[HSE06-D3(BJ)//r2SCAN+rVV10] a-Al2O3 with a surface OH coverage of 7.2 per nm², reaction [C4H12NSi]* + Mo(MeCp)(CO)2(NO) → [C4H12NSi]Mo(MeCp)(CO)(NO)* + CO (Mo(MeCp)(CO)2(NO) = dicarbonyl(methylcyclopentadienyl)(nitrosyl)molybdenum) at a full inhibitor layer of bis(dimethylamino)dimethylsilane (bound by SiMe2(NMe2)2 + H* → SiC4H12N* + C2H7N; 1.8 per nm²), less one molecule per cell,, 1.11 nm² cell (remark: not checked against measurements; one patch of a glass that a learned potential made; the slab has a lower form): ΔEr for forming the adsorbed products from the non-interacting reactants = 0.44 eV, reaction energy from the separated reactants to the separated products = 0.67 eV
[rev-vdW-DF2] decomposition of surface-bound WI3 to surface-bound WI2 and iodine adatom on W(110) (remark: this method puts whole depositions too far uphill; a bond is so stretched that an adsorbate may be little more than its pieces): reaction energy E_rxn, non-interacting separate adsorbates = -0.42 eV
[RPBE//rev-vdW-DF2] splitting of chemisorbed MoOCl4 into adsorbed MoCl4 and an oxygen adatom on Si-terminated Mo5Si3(110) (remark: this method puts whole depositions too far uphill; a bond is so stretched that an adsorbate may be little more than its pieces): reaction energy E_rxn, non-interacting separate adsorbates = -1.01 eV
[r2SCAN+rVV10//rev-vdW-DF2] surface reaction CH2CHCCH_ads → CH2CHCC_ads + H_ads on CoAl(110), Al/Co termination (remark: not checked against measurements; the slab's lower magnetic state isn't used): reaction energy E_rxn, non-interacting separate adsorbates = 0.06 eV
[r2SCAN+rVV10//rev-vdW-DF2] reaction Rh(EtCp)* + O* → Rh(cyclo[C(CHCH3)CHCHCHCH])* + OH* on Rh(111) (remark: this method puts whole depositions too far uphill; the slab's lower magnetic state isn't used): reaction energy E_rxn, non-interacting separate adsorbates = -0.18 eV
[r2SCAN+rVV10//rev-vdW-DF2] reaction ScCp2* + AlH(CH3)2Cl* → Sc(CH3)Cp2* + AlH(CH3)Cl* on Al/Sc-terminated Al3Sc(111) (remark: this method puts whole depositions too far uphill): reaction energy E_rxn, non-interacting separate adsorbates = 0.23 eV
[HSE06-D3(BJ)//r2SCAN+rVV10] otherwise clean 2×1 surface of fully strained Si0.75Ge0.25(001) on Si, in-plane strain −1.0%, reaction H* + H* → H2(g) (recombinative desorption) at neighbouring atoms of two dimers in one row (Si-H and Si-H), 2.36 nm² cell (remark: not checked against measurements; one random arrangement of the alloy): ΔE_rxn (separated products) = 1.69 eV, ΔE_rxn (adsorbed products, before desorption) = 1.58 eV, desorption energy of the gas-phase product = 0.11 eV
[optB88-vdW//rev-vdW-DF2] decomposition of adsorbed CNH2 to adsorbed NH2 and adsorbed atomic carbon on Al/Rh-terminated RhAl(110) (remark: not checked against measurements): reaction energy E_rxn, non-interacting separate adsorbates = 0.74 eV
[RPBE//rev-vdW-DF2] surface reaction SiFN(CH3)2_ads → N(CH3)2_ads + SiF_ads on NiSi2(111), Si termination (remark: not checked against measurements): reaction energy E_rxn, non-interacting separate adsorbates = 0.18 eV
[RPBE//rev-vdW-DF2] reaction Rh(CH3NC(CH2)NCH3)(CO)2* → Rh(CO)2* + CH3NC(CH2)NCH3* on Si-terminated MnP-type RhSi(011) (axes b < a < c) (remark: this method puts whole depositions too far uphill): reaction energy E_rxn, non-interacting separate adsorbates = -0.30 eV
[rev-vdW-DF2] Al(CH3CH(CH2)CH3)3I* → Al(CH3CH(CH2)CH3)3* + I* on the Al-terminated γ-TiAl(110) surface (remark: this method puts whole depositions too far uphill): reaction energy E_rxn, non-interacting separate adsorbates = 0.02 eV
[rev-vdW-DF2] MoOCl4* → MoCl4* + O* on Mo(110) precovered with 5.3 Cl/nm², 1.12 nm² cell (remark: this method puts whole depositions too far uphill; the layer rearranges into a higher form than its reference, and a lower one may exist; it may split as it lands): reaction energy E_rxn, non-interacting separate adsorbates = -0.76 eV
[r2SCAN+rVV10] a-HfO2 with a surface OH coverage of 6.7 per nm², reaction [C4H9S]* + HfCp2Cl2 → Cl* + [C4H9S]Hf(C5H5)2Cl (HfCp2Cl2 = dichlorobis(cyclopentadienyl)hafnium) at a full inhibitor layer of butanethiol (bound by BuSH + OH* → C4H9S* + H2O; 3.3 per nm²), less one molecule per cell,, 1.19 nm² cell (remark: not checked against measurements; one patch of a glass that a learned potential made): reaction energy from the separated reactants to the separated products = 0.58 eV
[ωB97M-V//r2SCAN+rVV10] SiC (4H polytype, (0001) surface, one H bound to each top Si), reaction Si-H* + HfCl4 → Si-Cl* + HfHCl3, 0.98 nm² cell (remark: not checked against measurements; on the hexagonally stacked one of this polytype's two terraces; other bonds change too): ΔEr for forming the adsorbed products from the non-interacting reactants = 0.68 eV, reaction energy from the separated reactants to the separated products = 0.89 eV, E_des of the gaseous product = 0.21 eV
[HSE06-D3(BJ)//r2SCAN+rVV10 with a CCSD(T) cluster correction] Si(110) with H termination away from the reaction site, reaction GeCl2(g) → GeCl2* (addition to dangling bonds; the Ge atom bridges the two sites) at two bonded surface atoms (bare Ge and bare Ge), 1.25 nm² cell (remark: not checked against measurements): reaction energy from separated reactants to product = -1.06 eV
[RPBE//r2SCAN+rVV10] clean (0001) surface of ruthenium, reaction BuSH → SBu* + H* (by S-H scission; BuSH = butanethiol), 1.01 nm² cell (remark: not checked against measurements): ΔEr for forming the adsorbed products from the non-interacting reactants = -1.76 eV
[HSE06-D3(BJ)//r2SCAN+rVV10 with a ωB97M-V cluster correction] Si(111) covered by 1 ML F (one per top Si atom), etch step (*Si)2SiF2 + HF(g) → (*Si)SiF3 + *SiH (HF breaking the Si-Si back bond; once the site has reacted with 1 F2), 1.15 nm² cell (remark: not checked against measurements; an adsorbed atom starts beneath the surface; other bonds change too): reaction energy relative to the separated reactants = -1.17 eV
[RPBE//rev-vdW-DF2] decomposition of surface-bound CH2C(CH)OH to surface-bound CH2C(CH)O and hydrogen adatom on Cu(111) (remark: not checked against measurements): reaction energy E_rxn, non-interacting separate adsorbates = 0.64 eV
[r2SCAN+rVV10] Cu2O(100) with a bridging OH density of 5.6 nm⁻², as a model of the native oxide on Cu, reaction O-H* + CoCp(CO)2 → O-Co(CO)2* + CpH (CoCp(CO)2 = dicarbonyl(cyclopentadienyl)cobalt), 1.43 nm² cell (remark: not checked against measurements): ΔEr for forming the adsorbed products from the non-interacting reactants = 0.22 eV, reaction energy from the separated reactants to the separated products, with the surface annealed = 0.69 eV
[ωB97M-V//r2SCAN+rVV10] amorphous SiO2 with 4.1 OH per nm², reaction OH* + EtSH → SEt* + H2O (EtSH = ethanethiol), 1.45 nm² cell (remark: not checked against measurements; one patch of a glass that a learned potential made; the slab has a lower form): ΔEr for forming the adsorbed products from the non-interacting reactants = 0.29 eV, reaction energy from the separated reactants to the separated products = 0.46 eV, E_des of the gaseous product = 0.17 eV
[RPBE//r2SCAN+rVV10] O-terminated TiN(111) with 1 ML O on the sites of the next N layer and H on 1/3 of the O atoms, reaction O-H* + Si(nPr)(OMe)3 → O-Si(nPr)(OMe)2* + MeOH (Si(nPr)(OMe)3 = trimethoxy(propyl)silane), 0.93 nm² cell (remark: not checked against measurements): ΔEr for forming the adsorbed products from the non-interacting reactants = 0.41 eV, reaction energy from the separated reactants to the separated products = 0.47 eV, E_des of the gaseous product = 0.06 eV
[r2SCAN+rVV10//rev-vdW-DF2] the reaction CH2CHCHCH* → CHCHCHCH* + H* on Al-terminated θ-CuAl2(001) (remark: not checked against measurements): reaction energy E_rxn, non-interacting separate adsorbates = 0.76 eV
[RPBE//rev-vdW-DF2] SiI2OCH(CH2N(CH3)2)(CH3)* → SiIOCH(CH2N(CH3)2)(CH3)* + I* on the Ni/Si-terminated NiSi(111) surface (remark: not checked against measurements): reaction energy E_rxn, non-interacting separate adsorbates = -0.42 eV
[r2SCAN+rVV10//rev-vdW-DF2] hydrogen transfer from adsorbed CH3NH2 to the Si-terminated TiSi(210) surface (b < c < a setting) to form adsorbed CH2NH2 (remark: not checked against measurements): reaction energy E_rxn, non-interacting separate adsorbates = 0.63 eV
[rev-vdW-DF2 on r2SCAN+rVV10 geometries] hydrogenated amorphous silicon carbide (SiC:H) with 42% H (modelled as Si40C44H60), reaction Si-Si + NH3 → Si-NH2 + H-Si of one molecule with one Si-Si bond, lowest found in a search over such bonds (remark: the same calculation in r2SCAN+rVV10 missed its lab check on reaction energies; the glass is a bond-switching model): energy of reaction from the separated gas molecule and glass, negative when energetically favored = -0.27 eV
[rev-vdW-DF2] reaction SiF* + H* → HF* + Si* on Si/Ti-terminated Ti5Si3(0001) (remark: not checked against measurements; the program warned about an electronic state): reaction energy E_rxn, non-interacting separate adsorbates = 2.15 eV
[optB88-vdW//r2SCAN+rVV10] amorphous Ta2O5 with 4.7 OH per nm², reaction O-H* + MoCl5 → O-MoCl4* + HCl at a full inhibitor layer of butanethiol (bound by BuSH + OH* → C4H9S* + H2O; 3.1 per nm²), 1.27 nm² cell (remark: not checked against measurements; one patch of a glass that a learned potential made; other bonds change too; the reference layer relaxed to a lower form; the slab has a lower form): ΔEr for forming the adsorbed products from the non-interacting reactants = -0.21 eV, reaction energy from the separated reactants to the separated products = -0.02 eV
[r2SCAN+rVV10//rev-vdW-DF2] the reaction CH3C(N)N* → CH3CN* + N* on Co(0001) (remark: not checked against measurements): reaction energy E_rxn, non-interacting separate adsorbates = -0.01 eV
[optB88-vdW//r2SCAN+rVV10] amorphous RuO2 film on Ru(0001) bearing 3.8 OH/nm² (model of the native oxide on Ru), reaction OH* + BuSH → SBu* + H2O (BuSH = butanethiol), 1.57 nm² cell (remark: not checked against measurements; its electronic state is in doubt; one patch of a glass that a learned potential made; other bonds change too): reaction energy from the separated reactants to the separated products = -0.91 eV, E_des of the gaseous product = 1.05 eV
[ωB97M-V//r2SCAN+rVV10] a-InGaZnO4 with a surface OH coverage of 6.9 per nm², reaction aniline → NHPh* + H* (by N-H scission), 1.16 nm² cell (remark: not checked against measurements; one patch of a glass that a learned potential made; the slab has a lower form): ΔEr for forming the adsorbed products from the non-interacting reactants = -1.37 eV
[rev-vdW-DF2] splitting of chemisorbed CH3CH2CH2CH3 into adsorbed CH3CH2CH2CH2 and a hydrogen adatom on Si-terminated CoSi2(111) (remark: not checked against measurements): reaction energy E_rxn, non-interacting separate adsorbates = -0.04 eV
[optB88-vdW//rev-vdW-DF2] elementary step *IrCl3 + *H → *IrCl2 + *HCl on the Si-terminated (011) surface of IrSi (b < a < c setting) (remark: this method puts whole depositions too far uphill; a bond is so stretched that an adsorbate may be little more than its pieces): reaction energy E_rxn, non-interacting separate adsorbates = 0.45 eV